Simulation summary

crystal; space group; functional; remark; enthalpy of mixing ΔH_mix from the P63mc end members ZnS and HgS [meV/atom]
ordered Zn₀.₂₅Hg₀.₇₅S; P6₃mc, #186; HSE12s; doubtful: it includes the strain energy of another functional's geometry; 6.638